* HfTa2C3 (space group P-3m1, No. 164), neutral Ta-on-Hf antisite, supercell of 48 atoms: GGA-PBEsol density of states within about 0.4 eV of the Fermi energy 0.270 states/eV per atom
* Ni2B (space group I4/mcm, No. 140): optB86b-vdW density of states within about 0.4 eV of the Fermi energy 0.655 states/eV per atom
* PtNi3Ge2Si2 (space group Pm, No. 6), Cu substitutional on Ni (site 6 of 6), Cu doping level: 8.33%: GGA-PBEsol density of states within about 0.4 eV of the Fermi energy 0.317 states/eV per atom
* GaBSb2 (space group P3m1), neutral B vacancy (site 1 of 2), 32-atom cell: WC density of states within about 0.4 eV of the Fermi energy 0.148 states/eV per atom